1. monolayer H-WTe2 on a polar monolayer of α-In2Se3-type Ga2S3, 1×1 on 1×1 cells, the polar layer strained to fit, as the polar layer's dipole switches from away from H-WTe2 to toward it: rev-vdW-DF2 (remark: not checked against measurements; rough, as the gap is nearly or fully closed) electrostatic potential step change, top minus bottom vacuum 2.652 V, change in the valence band offset (H-WTe2's edge minus the polar layer's) -1.216 eV, change in the conduction band offset (H-WTe2's edge minus the polar layer's) -1.113 eV, change in the mean electrostatic potential at H-WTe2's atoms relative to the polar layer's 1.197 V